Computed values

| Crystal | Space group | Case | Functional | Result |
|---|---|---|---|---|
| Ag2AlBS4 | C2 | - | HSE06 | length of lattice vector a 7.907 angstrom; unit-cell parameter b 9.549 angstrom; c 5.591 angstrom; volumetric mass density 4.248 g/cm³; mean NN distance 2.134 angstrom; mean Al–neighbor distance (4 nearest neighbors) 2.264 angstrom |
| Zn7Ta6 | R-3m | Al replacing Zn (AlZn) (6-fold site), dopant: Al, 14.3% | r²SCAN | length of lattice vector a 5.016 angstrom; c 27.42 angstrom; average of the 6 shortest interatomic distances from the doping site 2.554 angstrom; ΔV/V (per-atom volumes) 0.419 % |
| Pt5NiGe3 | Amm2 | - | r²SCAN | length of lattice vector a 3.576 angstrom; unit-cell parameter b 11.52 angstrom; c 6.523 angstrom; volumetric mass density 15.47 g/cm³; mean NN distance 2.449 angstrom; smallest interatomic separation 2.385 angstrom |
| hcp Co | - | substitutional Sc impurity (ScCo), 1/36 substitution | PBEsol | length of lattice vector a 2.471 angstrom; c 4.000 angstrom; average of the 12 shortest interatomic distances from the doping site 2.544 angstrom; ΔV/V (per-atom volumes) 1.862 % |
| Hf5Si3 | P63/mcm | Co substituting for Si, 1 in 12 | r²SCAN | length of lattice vector a 7.841 angstrom; c 5.507 angstrom; average of the 11 shortest interatomic distances from the doping site 2.846 angstrom; ΔV/V (per-atom volumes) -0.153 % |
| BaHfS3 | R-3c | Sr substituting for Ba, 1 in 6 | r²SCAN | length of lattice vector a 7.080 angstrom; c 16.95 angstrom; average of the 9 shortest interatomic distances from the doping site 3.325 angstrom; ΔV/V (per-atom volumes) -0.673 % |
| Hf5In | P4/mmm | Zr substituting for Hf (site 3 of 3), 1 in 20 | r²SCAN | length of lattice vector a 3.139 angstrom; c 13.59 angstrom; average of the 12 shortest interatomic distances from the doping site 3.153 angstrom; ΔV/V (per-atom volumes) 0.175 % |
| Ag4CuIn | P4/mmm | Pd substituting for Ag (13-fold site), 1 in 16 | r²SCAN | length of lattice vector a 2.994 angstrom; c 11.44 angstrom; average of the 13 shortest interatomic distances from the doping site 2.849 angstrom; ΔV/V (per-atom volumes) -0.677 % |